At the r²SCAN level, wurtzite AlN (P63mc) shows a r2SCAN Boltzmann-transport lattice thermal conductivity κl along the best-conducting direction at room temperature of 341.58 W/(m K).